Simulation summary

defect chalcopyrite HgGa2Se4 in I-4 (-3% biaxial strain in the (110) plane) was studied in DFT (PBEsol), where its electron effective mass equals 0.10 m₀.
Within DFT (PBEsol), LaLiO$_{7}$Sb$_{2}$ in I$\bar{4}$m2, #119 is found to have an electron effective mass of 0.26 m₀.
the magnesium cadmium zinc oxide MgCdZnO$_{3}$ in Cm, #8 was studied in DFT (PBEsol), where its electron effective mass equals 0.18 m₀.
AlB$_{5}$N$_{6}$ in Amm2, #38 was studied in GFN1-xTB (tight binding) (remark: doubtful: it relaxed to a cell whose proportions differ from the given one's by over 8%), where its electron effective mass equals 1.25 m₀.
tin dioxide in P3$_{1}$21, #152 was studied in DFT (PBE), where its electron effective mass equals 0.37 m₀. In experiments on SnO2 (P42/mnm), the electron mass is 0.3 m_e (density-of-states).
ordered Ba$_{0.5}$Sr$_{0.5}$ZrO$_{3}$ in Imm2, #44 was studied in BLYP, where its electron effective mass equals 0.66 m₀.
ordered In$_{0.5}$Ga$_{0.25}$Al$_{0.25}$P in P$\bar{4}$m2, #115 ((001) in-plane biaxial strain of +1%, no out-of-plane cell relaxation) was studied in DFT (PBEsol), where its electron effective mass equals 0.11 m₀.
Within DFT (PBEsol), O$_{12}$Si$_{3}$Sn$_{2}$Ti in P2, #3 is found to have an electron effective mass of 0.84 m₀.
Within r²SCAN+rVV10, indium phosphate in P3$_{1}$21, #152 (under +4.5% shear between [1$\bar{1}$00] and [11$\bar{2}$0]) is found to have an electron effective mass of 0.48 m₀.
Within PBE+D3(BJ), cubic Cs2RbInF6 in Fm-3m (-3% axial strain in the [111] direction) is found to have an electron effective mass of 0.51 m₀.
Within DFT (PBEsol), the barium tin titanium oxide Ba$_{2}$SnTiO$_{6}$ in Fm$\bar{3}$m, #225 is found to have an electron effective mass of 0.47 m₀.
Within DFT (PBE), ordered Al$_{0.5}$Ga$_{1.5}$O$_{3}$ in R3, #146 (+2% biaxial strain parallel to (0001)) is found to have an electron effective mass of 0.24 m₀.
Within DFT (PBE), ordered Ga$_{0.5}$Al$_{0.5}$P in R3m, #160 (+1% biaxial strain parallel to (11$\bar{2}$0)) (remark: doubtful) is found to have an electron effective mass of 0.39 m₀.
Within rev-vdW-DF2, h-boron nitride in P6$_{3}$/mmc, #194 (+2.4% axial strain along [11$\bar{2}$0] at fixed cross-section) is found to have an electron effective mass of 0.52 m₀.
LiAsO2 in P4mm was studied in PBE+D3(BJ), where its electron effective mass equals 0.42 m₀.
the lanthanum yttrium aluminum oxide LaY$_{5}$Al$_{2}$O$_{12}$ in Cm, #8 (under +1.12% shear between [001] and [010]) was studied in DFT (r2SCAN), where its electron effective mass equals 0.57 m₀.
Within rev-vdW-DF2, AsO$_{7}$SbSi in P6$_{3}$, #173 (under an applied pressure of 20 GPa) is found to have an electron effective mass of 0.44 m₀.
the indium gallium sulfide InGaS$_{3}$ in R32, #155 was studied in DFT (PBE), where its electron effective mass equals 0.08 m₀.
ZnHgSSe in P3m1 (at 1.5 GPa) was studied in GLLB-SC, where its electron effective mass equals 0.08 m₀.
Within r²SCAN+SOC, C$_{4}$HfSi$_{3}$ in P3m1, #156 is found to have an electron effective mass of 0.75 m₀.
Within PBEsol+D3(BJ), Mg4STe3 in P-4m2 is found to have an electron effective mass of 0.20 m₀.
Within optB88-vdW, SbCl3 in R-3 (at 1 GPa) is found to have an electron effective mass of 1.11 m₀.
Within DFT (PBEsol), ordered Hf$_{0.25}$Zr$_{0.75}$O$_{2}$ in P$\bar{4}$m2, #115 (+1.2% uniaxial strain parallel to [001]) is found to have an electron effective mass of 0.88 m₀.
Within DFT (r2SCAN), ordered GaP$_{0.2}$As$_{0.8}$ in R3m, #160 (+0.5% biaxial strain parallel to (0001)) is found to have an electron effective mass of 0.07 m₀.
Within DFT (PBEsol), Ga3InN4 in P-43m is found to have an electron effective mass of 0.11 m₀.
Within DFT (r2SCAN), the lead cadmium sulfide PbCdS$_{2}$ in P3m1, #156 (under an applied pressure of 3 GPa) is found to have an electron effective mass of 0.40 m₀.
Within rev-vdW-DF2, CdTeMoO6 in P-421m (+1.2% biaxial strain in the (001) plane) is found to have an electron effective mass of 1.69 m₀.
Within DFT (PBEsol), Cu2ScGaO4 in P-3m1 is found to have an electron effective mass of 0.46 m₀.
Within DFT (PBE), the calcium lead niobium sulfide Ca$_{3}$Pb$_{3}$Nb$_{4}$S$_{16}$ in C2/m, #12 is found to have an electron effective mass of 0.81 m₀.
AcI3 in P63/m was studied in rev-vdW-DF2, where its electron effective mass equals 0.74 m₀.
Within DFT (r2SCAN), rock salt rubidium bromide (+2% biaxial strain parallel to (001)) is found to have an electron effective mass of 0.38 m₀.
ScInN2 in C2/m (-0.75% biaxial strain in the (001) plane) was studied in DFT (r2SCAN), where its electron effective mass equals 0.47 m₀.